{"formula": "Sr₂Ru₃O₈(110) surface", "sg": "No. 12", "case": "16.2-Å-thick slab", "xc": "r2SCAN", "magnetic moment [μB per atom]": 0.4}
{"formula": "Rb₂TeBr₄I₂", "sg": "No. 87", "xc": "HSE06", "hole mass (harmonic mean over directions) [m_e]": 1.184}
{"formula": "Ba₂Mg₃Ag", "sg": "No. 166", "xc": "r2SCAN+SOC", "density of states within about 0.4 eV of the Fermi level [states/eV per atom]": 0.822}
{"formula": "barium hexafluoronickelate(IV) (BaNiF₆)", "sg": "No. 166", "xc": "HISS+SOC", "calculated smallest direct gap [eV]": 5.051}
{"formula": "eta-Ti3N2", "sg": "R-3m", "case": "(11-20) surface, 7.5 Å film", "xc": "r2SCAN", "mean distance to the nearest neighbour [Å]": 1.982, "distance between the film's outermost nuclei [Å]": 5.863, "shortest distance between two atoms [Å]": 1.892}
{"formula": "TiMoCo₆", "sg": "No. 25", "case": "v_Co[0] defect (site 3 of 4), supercell of 32 atoms", "xc": "PBEsol", "mean outward shift of the defect site's first shell of neighbours [Å]": -0.024, "largest shift of a host atom [Å]": 0.127}
{"formula": "ordered Mg₀.₅Zn₀.₅Se₀.₇₅Te₀.₂₅", "sg": "No. 8", "xc": "MACE-MPA-0 (machine-learned potential)", "remark": "without LO-TO splitting", "highest zone-center phonon [cm⁻¹]": 274}
{"formula": "Ba₅Sr₄Mg(101) surface", "sg": "No. 123", "case": "12.9-Å-thick slab", "xc": "r2SCAN", "work function [eV]": 2.4}
{"formula": "Hf₆VAs₂", "sg": "No. 189", "xc": "PBEsol", "remark": "without LO-TO splitting", "highest zone-center phonon [cm⁻¹]": 297}
{"formula": "CoRhF₆(112̄0) surface", "sg": "No. 148", "case": "7.4-Å-thick slab", "xc": "r2SCAN", "magnetic moment [μB per atom]": 0.5}
{"formula": "Sb₃Se₄", "sg": "No. 166", "case": "free-standing 2D crystal, 1L nanosheet", "xc": "HSE06+D3(BJ)", "remark": "doubtful", "work function [eV]": 4.5}
{"formula": "Y₃WHf₃N₈", "sg": "No. 166", "xc": "r2SCAN", "density [g/cm³]": 9.283, "mean distance to the nearest neighbour [Å]": 2.208, "lattice constant a [Å]": 6.433, "lattice constant c [Å]": 16.44, "mean distance from Y to its 6 nearest neighbours [Å]": 2.401}